First-principles data

At the optB88-vdW level, Li4TeSeS4 in C2/m shows a mean electron effective mass of 0.43 electron masses.
According to PBEsol, InGa2Al in Pmmm has a density of states within about 0.2 eV of the Fermi level of 0.405 states/eV per atom, a mean Fermi velocity of 10.35 10⁵ m/s, a shear modulus (Hill average) of 9.83 GPa, a Young's modulus (Hill average) of 27.84 GPa, a Drude plasma energy (mean over directions) of 9.880 eV and a resistivity times mean free path, ρλ (mean over directions) of 6.795 10⁻¹⁶ Ω m².
According to HSE06, InVO4 in Cmcm (-0.75% biaxial strain in the (100) plane) has a computed band gap of 4.71 eV.
At the r2SCAN level, double perovskite NaLa2TaO6 (uniaxial [100] strain of +3%) shows a lowest optical phonon at the zone centre (negative if imaginary) of 57.15 cm⁻¹, a mean electronic relative permittivity of 4.200 and a long-wavelength refractive index (mean over directions) of 2.050.
At the HSE06 level, the Nb-Ti-Ru compound NbTi2Ru3 in P4/mmm shows a bulk modulus of 250 GPa.
According to LDA, orthorhombic barium metasilicate (remark: doubtful: it includes the strain energy of another functional's geometry) has a formation energy of -3.24 eV per atom. Experiment gives it a formation enthalpy of -1623.6 kJ/mol (298 K).
At the r2SCAN level, the Sc-Zr-Tl compound ScZr4Tl in Cmmm shows a density of states within about 0.2 eV of the Fermi level of 0.956 states/eV per atom.
At the rMS-RPBEl level, Zr6CuP2 in P-62m shows a computed band gap of 0.00 eV.
At the HSE06 level, Ag2HgGeTe4 in I-4 shows a volume of 32.5 Å³ per atom.
According to HSEsol, Y2TeH4 in R-3m has a lowest optical phonon at the zone centre (negative if imaginary) of 113.2 cm⁻¹.
At the r2SCAN+D3(BJ)-ATM level, Na2YBiTe4 (sodium yttrium bismuth telluride) in P2/m shows a hole mass (harmonic mean over directions) of 0.379 m_e.
At the HISS level, Ba3Mg3Sb2AsH3 in R3 shows an elastic Debye temperature of 274.2 K.
At the PBEsol level, the Pt-Ga compound PtGa in Pm-3m shows a volume of 14.7 Å³ per atom.
According to vdW-DF2, ordered Sc0.25Al0.75N in Pm (+2% isotropic strain within the (100) plane) has an energy relative to the unstrained cell of 9.521 meV/atom and a mean in-plane stress, positive in tension of 6.279 GPa.
At the r2SCAN level, CoNi7 in Fm-3m (on the lattice of CoIr7) shows a net magnetic moment of 0.91 μB per atom.
At the r2SCAN-L level, molybdenum trisulfide (MoS3) in Imma (-2% isotropic strain within the (001) plane) shows a density of states within about 0.2 eV of the Fermi level of 0.745 states/eV per atom.
At the PET-OMat-S (machine-learned potential) level, TaNb3TiN5 in P3m1 shows a bulk modulus of 305 GPa.
At the r2SCAN level, Ac4N2TeSeI2 in Cm shows a static dielectric constant of 14.3.
According to MACE-MPA-0 (machine-learned potential), the Mg-Ni-Ag compound Mg2NiAg in Fm-3m has a formation energy of -0.16 eV per atom.
According to DD-r2SCANH, CaWO4 in I41/a (+1.5% shear strain between [001] and [110]) has a computed band gap of 7.02 eV.
According to MVS, K6O2Te in P-31m (on the lattice of K6O2Se) has a computed band gap of 1.60 eV.
At the PBEsol level, W3Te4 in P63/m (remark: without LO-TO splitting) shows a highest zone-center phonon frequency of 205 cm⁻¹.
According to SevenNet-l3i5 (machine-learned potential), In4AlSb4As in Imm2 has a volume of 33.7 Å³ per atom.
According to r2SCAN, ZrAg3 in P63/mmc has a density of states within about 0.2 eV of the Fermi level of 0.794 states/eV per atom.
At the DD-r2SCANH level, AgSc2AsSe2 in I-4m2 shows a computed band gap of 2.14 eV.
According to PBEsol+DMFT, Rb2MnGeS4 in I-42m has a largest lasting moment of a d shell in the paramagnet of 4.804 μB and a largest instantaneous moment of a d shell of 4.824 μB.
According to PBEsol, AgBS2 in P21 has a long-wavelength refractive index (mean over directions) of 2.784.
According to PET-OMat-S (machine-learned potential), In2BNP2 in Cm has a volume of 17.4 Å³ per atom.
According to r2SCAN, CsI2 in C2/m (+2.25% shear strain between [010] and [100]) (remark: without LO-TO splitting) has a highest zone-center phonon frequency of 155 cm⁻¹.
According to r2SCAN+rVV10, Mn3Te4 (manganese telluride) in R-3m has a lowest optical phonon at the zone centre (negative if imaginary) of 37.05 cm⁻¹.
According to PBEsol, the Ag-Sn-Bi compound Ag4SnBi in P4/mmm has a formation energy of 0.05 eV per atom.
At the N12 level, BaCa2SrTaNbO9 in P3m1 (remark: doubtful) shows a hole mass (harmonic mean over directions) of 2.094 m_e.